Simulation summary

Q: What does hybrid DFT (HSE06) give for V_O near the a-Al2O3/a-SiO2 interface (2.1 Å into the amorphous Al2O3 from interface 1, at a site bonded to 3 Al) (remark: one site in one model; a metastable level; an unsure charge correction; a lower structure may be missing; this method missed its lab check; includes rebonding)?
A: The vertical charge transition level above the VBM of amorphous Al2O3 (charge +1 → +2) is 1.34 eV, the reorganisation energy released in charge state +2 after vertical charge transition from +1 is 3.05 eV and the ΔQ (+2/+1) is 16.2 amu^½ Å.